Calculated properties

AgIrCo [I4mm] by BEEF-vdW → formation energy per atom 0.28 eV/atom
Zn6ScY [P4/mmm] by HSE06 → formation energy per atom -0.30 eV/atom
Sn2Si3C4Ge [R3m] by optB88-vdW → formation energy per atom 0.47 eV/atom
Ta3MoW4 [Cmmm] by PBEsol → formation energy per atom -0.10 eV/atom